Computed values

orthorhombic Sn2GeSi5 (space group Pmm2) by mBEEF → V/N 23.6 Å^3/atom
cubic TiRhNiAl (space group F-43m) by BEEF-vdW → E_form -0.76 eV atom⁻¹
cubic Zn6HfO8 (space group Fm-3m) by PBEsol+U → electron effective mass m* 0.21 m₀
cubic Ba2LuPO6 (space group Fm-3m) by PBEsol → G_VRH 102.7 GPa, Young's modulus E in the Hill approximation 256.4 GPa, isotropic Poisson ratio (VRH) 0.249, longitudinal wave speed c_L in a polycrystal 6.310 km/s, transverse sound velocity v_t of the polycrystalline aggregate 3.650 km/s